DFT (PBEsol) run on MoTaC2 [#156] (remark: without LO-TO splitting) finished: highest Γ-point phonon frequency = 697 cm-1
revPBE0 run on PbMgSeTe [#160] finished: calculated band gap = 1.53 eV
PET-OMat-S (machine-learned potential) run on Pb4HgSSe4 [#160] (remark: doubtful: it relaxed to a cell whose proportions differ from the given one's by over 8%) finished: average volume per atom = 37.1 Å3/atom
HSEsol run on TiPdSi [#186] finished: calculated band gap = 0.00 eV